First-principles data

We ran r2SCAN on LaRuGe [I4/mmm] and found that its reflectivity for light of wavelength 450 nm is 54 %, its reflectivity for light of wavelength 550 nm is 51 %, its reflectivity for light of wavelength 633 nm is 52 % and its reflectivity for light of wavelength 650 nm is 51 %.
We ran r2SCAN on GaTi3 [I4/mmm, No. 139] and found that its CIELAB lightness L* is 80, its redness (a*) is 0.00, its CIELAB b* (+ yellow, − blue) is 1 and its CIELAB chroma is 1.
We ran r2SCAN on IrFe [Pm-3m, No. 221] and found that its magnitude of the spin contribution to the iron magnetic moment in the presence of SOC is 3.33 μ_B.
We ran r2SCAN on hcp Sm and found that its D(EF) is 1.20 per eV per atom.